Pb at the Ge position (next to 1 S) in ordered Sn₀.₂₅Ge₀.₇₅S₀.₅Te₀.₅ [Pm] (site fraction 1/12) was studied in DFT-PBEsol, where its cell parameter a equals 6.068 Å, its cell length b equals 4.059 Å, its lattice parameter c equals 8.240 Å, its avg. dopant–NN distance equals 2.821 Å and its volume change per atom equals 1.296 %.
Sr3Ca2Sb3 [P63/mcm] was studied in DFT (r2SCAN), where its cell parameter a equals 9.426 Å and its lattice parameter c equals 7.143 Å.
RhCo4Al5 [P4/mmm] was studied in DFT (r2SCAN), where its cell parameter a equals 2.860 Å and its lattice parameter c equals 14.27 Å.
Cu2MnSiSe4 [I-42m] was studied in DFT (r2SCAN), where its cell parameter a equals 5.641 Å and its lattice parameter c equals 10.88 Å.
ordered In₀.₇₅Al₀.₂₅P₀.₅As₀.₅ [P3m1] was studied in DFT (r2SCAN), where its cell parameter a equals 4.155 Å and its lattice parameter c equals 13.72 Å.
Within DFT (r2SCAN), Ba3TaSn2O9 [P4/mmm] is found to have a cell parameter a of 4.151 Å and a lattice parameter c of 12.52 Å.
Within DFT (r2SCAN), Br substituting for Te in stannite Cu2CdSiTe4 [I-42m] (1 in 16) is found to have a cell parameter a of 6.137 Å, a lattice parameter c of 11.97 Å, an avg. dopant–NN distance (4 neighbors) of 2.757 Å and a volume change per atom of 0.580 %.
Nb at the Ti position in TiCr₂O₄ [C2/c] (site fraction 1/4) was studied in DFT (r2SCAN), where its cell parameter a equals 8.137 Å, its cell length b equals 8.009 Å, its lattice parameter c equals 6.854 Å, its avg. dopant–NN distance (4 neighbors) equals 1.916 Å and its volume change per atom equals 2.407 %.
Within DFT (r2SCAN), Li at the Ag position (site 7 of 8) in In₃Ag₈Au [P3m1] (site fraction 1/32) is found to have a cell parameter a of 3.049 Å, a lattice parameter c of 28.06 Å, an avg. dopant–NN distance (12 neighbors) of 2.976 Å and a volume change per atom of -0.128 %.
Within DFT (r2SCAN), Be at the Mn position in full-Heusler Fe₂MnSi (site fraction 1/8) is found to have a cell parameter a of 5.554 Å, an avg. dopant–NN distance (8 neighbors) of 2.354 Å and a volume change per atom of 0.322 %.
Sb substituting for Zn (next to 4 S) in Zn3S2Se [P31m] (16.7% Sb) was studied in DFT (r2SCAN), where its cell parameter a equals 6.899 Å, its lattice parameter c equals 6.577 Å and its volume change per atom equals 9.654 %.
Within DFT-PBEsol, Pd at the Ni position in Ga₃NiCa₃ [P1̄] (site fraction 1/4) is found to have a cell parameter a of 4.160 Å, a cell length b of 5.861 Å, a lattice parameter c of 14.00 Å, an avg. dopant–NN distance (4 neighbors) of 2.547 Å and a volume change per atom of 1.009 %.